We ran r2SCAN on an O atom (bonded to 1 In, 1 Ga and 1 Zn; 2.68 Å from the defect) at an O vacancy (charge +2; the missing O was bonded to 1 In, 2 Ga and 1 Zn; nearest metals Ga at 2.1 Å, Ga at 2.2 Å, In at 2.5 Å, Zn at 2.8 Å and Ga at 3.7 Å) in a-InGaZnO4 at a low density of 5.53 g/cm³ (remark: such values missed their lab check; a learned potential made the glass) and found that its C_Q(¹⁷O) is 4.35 MHz and its quadrupole asymmetry parameter η is 0.54.